First-principles data

| formula | space group | case | theory | remark | result |
|---|---|---|---|---|---|
| zinc-blende Si0.5Ge0.5 | - | Co diffusing interstitially, an ordered alloy, path: the lowest for long-range travel, charge +1 | hybrid DFT (HSE06) | not checked against measurements | migration energy barrier 0.75 eV |
| hexagonal pentatitanium trisilicide | No. 193 | vacancy-assisted Pt migration, on the Ti sublattice, in a pair with one Ti vacancy | RPBE on r2SCAN geometries | not checked against measurements; a lower electronic state may exist; activation energies built on it missed their lab check | energy barrier for migration parallel to [001] 2.66 eV; upper bound on the migration barrier for three-dimensional diffusion 2.74 eV; highest saddle-point energy for solute jumps, relative to the most stable solute–vacancy pair 2.00 eV |